GaN, doped with 10^15.3 cm⁻³ Mg, grown at 1090 °C with anion share 1 and 10^0 bar of hydrogen, annealed at 950 °C | HSE (33% exact exchange) (remark: hydrogen from H2 or its compound with the anion, whichever gives it the lower chemical potential) | acceptor level: 0.461 eV